{"compound": "LiSrIn2Cl5", "space_group": "Cmc21", "method": "r²SCAN+rVV10", "mean atomic volume [Å³/atom]": 27.3}
{"compound": "Ca3Zn9In2", "space_group": "Immm", "method": "r2SCAN meta-GGA", "electric field gradient Vzz at In [×10²¹ V/m²]": -5.81, "EFG asymmetry (In)": 0.54, "In quadrupolar coupling magnitude [MHz]": 109, "highest zero-field quadrupole resonance frequency of the In nuclei [MHz]": 17.7}
{"compound": "Rb2PtAuO4", "space_group": "Amm2", "method": "r2SCAN meta-GGA", "VB1–VB2 splitting in the spin channel of the VBM [eV]": 0.00}
{"compound": "TiSnS2", "space_group": "P3m1", "method": "r²SCAN+rVV10", "occupied S 3p band center relative to the Fermi level [eV]": -4.01}
{"compound": "BaScPd", "space_group": "P4/nmm", "method": "r2SCAN meta-GGA", "electric field gradient Vzz at Ba [×10²¹ V/m²]": 2.61, "EFG asymmetry (Ba)": 0.00, "Ba quadrupolar coupling magnitude [MHz]": 14.9, "highest zero-field quadrupole resonance frequency of the Ba nuclei [MHz]": 7.44, "electric field gradient Vzz at Sc [×10²¹ V/m²]": 1.38, "EFG asymmetry (Sc)": 0.00}
{"compound": "MgMn2AlGe2", "space_group": "P4mm", "method": "r2SCAN meta-GGA", "heat of formation [eV per atom]": -0.20}
{"compound": "ScHf3", "space_group": "Pmm2", "method": "r2SCAN meta-GGA", "imaginary dielectric function ε2 (interband only) at 3 eV": 18, "imaginary dielectric function ε2 (interband only) at 5 eV": 6.2}
{"compound": "DyCr2Si2", "space_group": "I4/mmm", "method": "r2SCAN meta-GGA", "mean net atomic charge of Dy from Bader analysis [e]": 1.56, "mean net atomic charge of Cr from Bader analysis [e]": 0.44, "mean net atomic charge of Si from Bader analysis [e]": -1.22}
{"compound": "Co3FeN4", "space_group": "I-42m", "method": "r2SCAN meta-GGA", "absorption cross section per unit volume of a small sphere in water from 400 to 700 nm [μm²/μm³]": 14, "absorption cross section per unit volume of a small sphere in water from 700 to 1350 nm [μm²/μm³]": 3.3}
{"compound": "ZrTiZnN", "space_group": "Cmcm", "method": "r2SCAN meta-GGA", "CIE 1976 lightness": 79, "CIELAB a*": 0.00, "CIE b*": 6, "CIELAB chroma C*": 6}
{"compound": "TlAgCd2F8", "space_group": "Pmmm", "method": "r2SCAN meta-GGA", "R(450 nm) [%]": 8, "R(550 nm) [%]": 7, "R(633 nm) [%]": 7, "R(650 nm) [%]": 7}
{"compound": "Tl3YSb2Se6", "space_group": "C2/m", "method": "r²SCAN+rVV10", "Sb 5p orbital occupancy per atom": 2.4, "Se 4p orbital occupancy per atom": 4.6, "barycentre of the filled part of the Se 4p band referenced to the valence band edge Ev [eV]": -2.47}